Computed values

Crystal & System & Functional & Remark & Log10 of the uptake rate on oxidised TiN over that on SiO2 (150 °C) \\
\hline
TiN(111), with a full layer of O in the places of the next N, and H on one O in three versus amorphous SiO2 with 4.1 OH per nm² & initial uptake of tricarbonyl(trimethylenemethane)ruthenium after the inhibitor (dimethylamino)trimethylsilane (100 Pa; a layer with a one-molecule gap in each cell wherever it stays), precursor at 10 Pa & transition-state theory on optB88-vdW//r2SCAN+rVV10 (no better than guessing on published processes) & r2SCAN+rVV10 missed its lab check on sticking probabilities; first steps on ideal surfaces, not a film's selectivity; one patch of a glass that a learned potential made; the reference surface relaxed to a lower form; the slab has a lower form; this approach missed its lab check on selectivity; uptake on SiO2 is rough; uptake on oxidised TiN is rough & 3.1 \\